Calculated properties

formula & space group & method & result \\
\hline
V$_{2}$RuIr$_{5}$ & Pbam & DFT (r2SCAN) & wavelength (dip in reflectance) 620 nm; reflectance (dip in reflectance) 65 % \\
C$_{24}$H$_{16}$Mo$_{3}$N$_{4}$O$_{9}$ & C2 & r2SCAN+rVV10 & mean electron mass 26.00 electron masses \\
Ca$_{2}$Ir$_{2}$Zn$_{3}$Ga & Cm & DFT (r2SCAN) & interband ε2 (0.5 eV) 71; interband ε2 (0.75 eV) 45; interband ε2 (1 eV) 36; interband ε2 (1.25 eV) 28; interband ε2 (1.5 eV) 26; interband ε2 (2 eV) 22 \\
Pt$_{2}$AuZn & R-3m & DFT (r2SCAN) & mean Bader charge (Pt) -0.33 e; mean Bader charge (Au) 0.01 e; mean Bader charge (Zn) 0.65 e \\
K3Cu2MgF9 & Pmmm & r2SCAN+U & electrons per atom (filled shells, K 3p) 6.0; band centre from the valence band top (filled shells, K 3p) -11.11 eV; electrons per atom (filled shells, Cu 3d) 9.1; band centre from the valence band top (filled shells, Cu 3d) -3.62 eV; electrons per atom (filled shells, F 2p) 5.8; band centre from the valence band top (filled shells, F 2p) -3.12 eV \\
YAu$_{2}$(SO$_{4}$)$_{4}$ & C2/m & DFT (r2SCAN) & effective density of valence states at 300 K 1.5e+20 per cm³; distance to the next valence band of its spin 1.49 eV; distance to the valence top of the other spin 1.52 eV \\
Ba(OH)Cl·2H$_{2}$O & P4/nmm & r2SCAN+rVV10 & bulk over shear modulus 2.00; longitudinal sound speed 3.99 km/s; transverse sound speed 2.18 km/s; mean sound speed 2.43 km/s; Debye temperature 322 K; minimum lattice thermal conductivity 0.92 W/(m K) \\
La$_{12}$Cu$_{5}$In & Immm & DFT (r2SCAN) & states at the Fermi level per eV per atom of its element (La 5d) 1.13; states at the Fermi level per eV per atom of its element (La 4f) 0.11; states at the Fermi level per eV per atom of its element (Cu 3d) 0.13; states at the Fermi level per eV per atom of its element (In 5s) 0.021; states at the Fermi level per eV per atom of its element (In 5p) 0.53 \\
Na$_{3}$NpO$_{4}$(O$_{2}$) & P2$_{1}$/c & DFT (r2SCAN) & mean Bader charge (Na) 0.89 e; mean Bader charge (Np) 2.89 e; mean Bader charge (O) -0.93 e \\
VCr$_{2}$B$_{4}$ & Immm & DFT (r2SCAN) & shear modulus 222 GPa; Young's modulus 501 GPa; Poisson ratio 0.13; density 5.76 g/cm³; hydrostatic bulk modulus 219 GPa; universal anisotropy index 0.22 \\
AgIn$_{3}$Sn$_{2}$S$_{8}$ & R3m & DFT (r2SCAN) & states at Fermi level with spin-orbit coupling 0.05 per eV per atom \\
LaPtCuGe2 & I-4m2 & DFT (r2SCAN) & mean Bader basin volume (La) 21.4 Å³; mean Bader basin volume (Pt) 22.5 Å³; mean Bader basin volume (Cu) 14.2 Å³; mean Bader basin volume (Ge) 18.2 Å³ \\